{"compound": "indium gallium oxide (amorphous, 1 In per 2 Ga)", "system": "O atom (neighbours Ga at 1.84 Å (which has 4 O), In at 2.10 Å (6 O), In at 2.16 Å (5 O); 2.51 Å from the defect) at interstitial H (charge -1; as H on metal; nearest metals In at 1.8 Å, In at 1.9 Å, Ga at 2.6 Å, Ga at 3.0 Å and Ga at 3.1 Å)", "method": "r2SCAN meta-GGA", "remark": "not checked against measurements; a learned potential made the glass; usually not the lowest form at this charge; includes a lasting rearrangement of the glass; without the cell's charged background, about 0.2 eV higher per unit of positive charge; with the core hole its sign may differ", "O 1s binding energy shift in the initial-state approximation, relative to the O mean in the pristine film [eV]": -0.27, "initial-state ΔBE(O 1s) vs. the same atom without the defect [eV]": -1.01}